DFT results

Calculations on CrMg30O32V (P4/mmm) with r²SCAN+U yield a volumetric mass density of 3.72 g/cm^3 and a signed distance to the hull of all other phases (positive above) of 22 meV atom⁻¹.